formula	symmetry	theory	remark	energy difference ΔE with respect to the wurtzite phase [meV atom⁻¹]
zinc(II) oxide	P6_3/mmc	rigid-ion Morse (force field)	doubtful: it includes the strain energy of another functional's geometry	344.9